First-principles data

compound  symmetry  case  functional  remark  result
ZrRhSn  P-62c  -  r²SCAN  -  computed band gap 0.00 eV
NNbO3Zr  P2_1/c  gap: G0W0, wavelength: 589, thickness: 500  r²SCAN  -  computed Kane energy of the transition across the least direct gap 0.54 eV
SiTe2  I4_1/acd  -  HSE  -  computed least direct gap 1.84 eV
SrGd2ThAs4  P2/c  -  r²SCAN  -  bulk modulus 72 GPa
AsMgPSn  I2_12_12_1  -  HSEsol  -  volume 25.7 Å³ per atom
AuGaTe2  I-42d  -  HSE  without spin-orbit coupling  computed band gap 0.19 eV
CSi3  P-4m2  -  r²SCAN  -  volume 14.7 Å³ per atom
chalcopyrite BCuSe2  I-42d  carriers: holes  PBEsol, with the gap widened to HSE06's  -  electronic permittivity with the gap widened to HSE06's 8.4; static permittivity with the gap widened to HSE06's 9.3
Be3SnTe4  Pm  -  r²SCAN+rVV10  -  density 5.33 g/cm³; cohesive energy 3.45 eV/atom
Rb2AgVSe4  P42/nnm  -  HSE  -  computed band gap 0.90 eV
CaN4Ti3  R-3m  -  GGA-PBEsol  -  shear modulus 172 GPa; Young's modulus 416 GPa
Ca2O5Tl2  Cmcm  -  r²SCAN  -  magnetic moment 0.00 μB per atom
Bi2CaO9Ta2  C2/m  -  r²SCAN+rVV10  -  computed band gap 2.72 eV
Li2O5Si2  Pbcn  -  r²SCAN  -  lattice thermal conductivity along a at 300 K by the Boltzmann equation in r2SCAN 7.63 W/(m K); lattice thermal conductivity along b at 300 K by the Boltzmann equation in r2SCAN 9.57 W/(m K); lattice thermal conductivity along c at 300 K by the Boltzmann equation in r2SCAN 6.78 W/(m K); free path beyond which half of the heat is carried at 300 K by the Boltzmann equation in r2SCAN 48.6 nm; mean lattice thermal conductivity with one isotope of each element at 300 K by the Boltzmann equation in r2SCAN 8.12 W/(m K); share of the heat-carrying phonons' scattering that is by four-phonon collisions at 300 K by the Boltzmann equation in r2SCAN 15.6 %
ZnGa4Se5  P3m1  -  HSE06+D3  -  formation energy -0.66 eV per atom
Co2Si2Y  C2/m  -  r²SCAN  the magnetic order is undecided  magnetic moment 0.00 μB per atom